| formula | symmetry | system | functional | remark | result | lab value |
|---|---|---|---|---|---|---|
| Mn-Pt compound Mn3Pt | Pm-3m, #221 | - | rMS-RPBEl | not the ground state; doubtful | formation energy -0.03 eV per atom | - |
| PbSiGe2 | Pmm2, #25 | - | r2SCAN | - | elastic Debye temperature 270.3 K | - |
| 2H-copper gallium oxide | P6_3/mmc, #194 | -1% [0001] uniaxial strain | LDA (VWN) | - | theoretical band gap 1.04 eV | unstrained CuGaO2 (delafossite): optical gap = 3.6 eV (direct absorption edge) |
| Pb4CdS3Se2 | I4/mmm | - | MACE-MPA-0 (machine-learned potential) | without LO-TO splitting | highest zone-center phonon 282 cm⁻¹ | - |